First-principles data

At the r²SCAN+rVV10 level, M'-GdTaO₄(001) deposited on orthorhombic calcium zirconate (100) shows a work of separation of 1.96 J/m², a shortest distance across of 2.16 Å and an interface dipole of 0.876 eV.